{"compound": "KYTi2O6", "space_group": "P4/mmm", "system": "at 3 GPa", "method": "DFT (PBE)", "ΔV/V [%]": -1.643}
{"compound": "Ge₃Sn", "space_group": "P-4m2, no. 115", "system": "+1% biaxial strain in the (100) plane", "method": "DFT (PBE)", "V/N [A^3/atom]": 27}